formula, symmetry, case, functional, remark, ionization energy [eV]
Bi6 S1 Se3 Te5, -, free-standing 2D crystal, HSE06 hybrid DFT, doubtful, 6.38
InAlO3 (indium aluminum oxide), C2/m, "(100) facet, 12.8 Å thick film", PBE+D3(BJ), -, 6.78
ZrPCl, P3m1, "sheet, 2 layers", DFT-LDA, doubtful, 5.32
rock-salt cesium fluoride (110), Fm-3m, 12.8 Å thick film, DFT (PBEsol), -, 5.17
Si2N2O (disilicon dinitride oxide), Cmc2_1, "(110) facet, 18.8 Å thick film", DFT (PBEsol), -, 6.76
ZnSe (zinc selenide), -, "slab cut parallel to the (10-10) plane, around 10 angstroms thick, outermost selenium swapped out for tellurium", DFT (PBE), -, 4.92
CdHgS2, P3m1, "(11-20) surface, 6.3 Å film", HSE06@PBE, -, 6.60
Cs2PtC2 (cesium platinum carbide), P-3m1, "(11-20) facet, 11.5 Å thick film", LAK, -, 1.84